Calculated properties

Formula	System	Theory	Remark	Result
reaction RhCp(CO)2* → Rh(cyclo[CCHCHCHCH])(CO)2* + H* on Rh(111) precovered with 5.7 CO per nm²	1.57 nm² surface supercell	RPBE//rev-vdW-DF2	the barrier may be too high, as the path starts above the reactants' lowest state	energy barrier for the surface reaction from the adsorbed initial state 1.42 eV; E_a of the reverse step, with the products adsorbed apart as the reference 1.15 eV; energy of the activated complex relative to the reactant in the gas phase 0.31 eV
CHOH(ads) → COH(ads) + H(ads) on Si-terminated CoSi2(111)	-	optB88-vdW//rev-vdW-DF2	the same calculation in rev-vdW-DF2 missed its lab check	energy barrier for the surface reaction from the adsorbed initial state 1.24 eV
CHCCCH(ads) → CHCCC(ads) + H(ads) on the Mo(110) surface	-	r2SCAN+rVV10//rev-vdW-DF2	the same calculation in rev-vdW-DF2 missed its lab check	energy barrier for the surface reaction from the adsorbed initial state 0.90 eV; energy of the activated complex relative to the reactant in the gas phase -5.42 eV
the reaction Mo(CO)3* → Mo(CO)2* + CO* on Si-terminated Mo3Si(110)	-	optB88-vdW//rev-vdW-DF2	the same calculation in rev-vdW-DF2 missed its lab check; an earlier saddle may be higher	energy barrier for the surface reaction from the adsorbed initial state 0.53 eV
dissociation of adsorbed SiF2I into adsorbed SiF2 and an adsorbed I atom on Si-terminated PtSi(011) (axes b < a < c)	-	r2SCAN+rVV10//rev-vdW-DF2	the same calculation in rev-vdW-DF2 missed its lab check	energy barrier for the surface reaction from the adsorbed initial state 0.09 eV
bond scission in CH3NH* to give CH3* and NH* on the N-terminated ε-TaN(10-11) slab	-	rev-vdW-DF2	this method missed its lab check	energy barrier for the surface reaction from the adsorbed initial state 1.31 eV
the reaction SiHCl* → SiH* + Cl* on Si-terminated hexagonal MoSi2(10-11)	-	rev-vdW-DF2	this method missed its lab check; the saddle has no imaginary mode on a rigid slab; the surface itself rearranges	energy barrier for the surface reaction from the adsorbed initial state 0.11 eV
the reaction SiH2Cl2* → SiH2Cl* + Cl* on Cu(111)	-	r2SCAN+rVV10//rev-vdW-DF2	the same calculation in rev-vdW-DF2 missed its lab check	energy barrier for the surface reaction from the adsorbed initial state 0.42 eV; energy of the activated complex relative to the reactant in the gas phase -0.44 eV
the reaction TiCl* → Ti* + Cl* on Si/Ti-terminated C54-TiSi2(131) (axes a < b < c)	-	r2SCAN+rVV10//rev-vdW-DF2	the same calculation in rev-vdW-DF2 missed its lab check	energy barrier for the surface reaction from the adsorbed initial state 0.88 eV
SiHCl3(ads) → SiCl3(ads) + H(ads) on the W(110) surface	-	rev-vdW-DF2	this method missed its lab check; it probably has a faster way to split; the saddle is mainly another motion than the bond's breaking	energy barrier for the surface reaction from the adsorbed initial state 0.13 eV; energy of the activated complex relative to the reactant in the gas phase -0.42 eV
reaction Ru(Me-amd)2(CO)* → Ru(Me-amd)(CO)* + Me-amd* on Ru(0001)	Me-amd: N,N'-dimethylacetamidinate	rev-vdW-DF2	this method missed its lab check	energy barrier for the surface reaction from the adsorbed initial state 0.49 eV
reaction chd* → cyclo[CH2CHCHCHCHCH]* + H* on Ir(111) precovered with 11.6 F per nm²	1.03 nm² cell, chd: 1,3-cyclohexadiene	rev-vdW-DF2	this method missed its lab check on clean surfaces' barriers	energy barrier for the surface reaction from the adsorbed initial state 0.37 eV; transition-state energy relative to that on the clean surface, both referenced to the gas phase -0.62 eV
Ir(cyclo[CCHCHCHCH])(CO)2* → Ir(CO)2* + cyclo[CCHCHCHCH]* on the Al/Ir-terminated IrAl(110) surface	-	rev-vdW-DF2	this method missed its lab check	energy barrier for the surface reaction from the adsorbed initial state 1.02 eV
AlF dissociation step on Al-terminated Al3Ti(110) (AlF(a) → Al(a) + F(a))	-	rev-vdW-DF2	this method missed its lab check	energy barrier for the surface reaction from the adsorbed initial state 0.71 eV; energy of the activated complex relative to the reactant in the gas phase -1.15 eV
decomposition of surface-bound C2H2 to 2 surface-bound CH fragments on aluminum/rhodium-terminated RhAl(110)	-	r2SCAN+rVV10//rev-vdW-DF2	the same calculation in rev-vdW-DF2 missed its lab check	energy barrier for the surface reaction from the adsorbed initial state 2.14 eV; energy of the activated complex relative to the reactant in the gas phase -0.53 eV
H loss from C2H5* to give CH3CH* and H* on the Si-terminated (210) facet of TiSi (axis convention b < c < a)	-	optB88-vdW//rev-vdW-DF2	the same calculation in rev-vdW-DF2 missed its lab check; the barrier may be too low, as DFT didn't follow the whole path	energy barrier for the surface reaction from the adsorbed initial state 0.75 eV
Al(CH2CHCH2)(CH3)2(ads) → Al(CH2CHCH2)(CH3)(ads) + CH3(ads) on mixed-terminated (Al/Ni) NiAl(110)	-	rev-vdW-DF2	this method missed its lab check	energy barrier for the surface reaction from the adsorbed initial state 0.42 eV; energy of the activated complex relative to the reactant in the gas phase -0.93 eV
reaction iPr-amd* → CH3CH(CH2)NC(CH3)NCH(CH3)CH3* + H* on Co/Si-terminated CoSi(100)	iPr-amd: N,N'-diisopropylacetamidinate	r2SCAN+rVV10//rev-vdW-DF2	the same calculation in rev-vdW-DF2 missed its lab check; the slab's lower magnetic state isn't used	energy barrier for the surface reaction from the adsorbed initial state 0.54 eV
CH3NC(CH3)NCH2(ads) → CH3NC(CH3)NCH(ads) + H(ads) on the Ni(111) surface	-	rev-vdW-DF2	this method missed its lab check	energy barrier for the surface reaction from the adsorbed initial state 0.57 eV; energy of the activated complex relative to the reactant in the gas phase -2.03 eV
the reaction Si3H8* → SiH3SiH2* + SiH3* on Si-terminated ZrSi2(021) (axes c < a < b)	-	optB88-vdW//rev-vdW-DF2	the same calculation in rev-vdW-DF2 missed its lab check; a pose with a barely broken bond is lower; the saddle is mainly another motion than the bond's breaking	energy barrier for the surface reaction from the adsorbed initial state 0.20 eV
bond-breaking step that turns adsorbed CH2NC(CH3)NCH into adsorbed CHNC(CH3)NCH plus hydrogen adatom on Al/Co-terminated CoAl(110)	-	rev-vdW-DF2	this method missed its lab check	energy barrier for the surface reaction from the adsorbed initial state 0.28 eV
the reaction CH2N* → CH2* + N* on Al-terminated RuAl(100)	-	RPBE//rev-vdW-DF2	-	energy barrier for the surface reaction from the adsorbed initial state 1.91 eV
bond-breaking step that turns adsorbed Hf(NH3)Cl2 into adsorbed Hf(NH2)Cl2 plus hydrogen adatom on Hf/N-terminated HfN(100)	-	optB88-vdW//rev-vdW-DF2	the same calculation in rev-vdW-DF2 missed its lab check; the program warned about an electronic state; the barrier may be too low, as DFT didn't follow the whole path	energy barrier for the surface reaction from the adsorbed initial state 0.64 eV
decomposition step of surface-bound cyclic C(CH3)CH2CH2CH2CH to cyclic C(CH3)CH2CH2CHCH plus adsorbed H on Al/Sc-terminated Al3Sc(111)	-	rev-vdW-DF2	this method missed its lab check	energy barrier for the surface reaction from the adsorbed initial state 0.65 eV; energy of the activated complex relative to the reactant in the gas phase -0.01 eV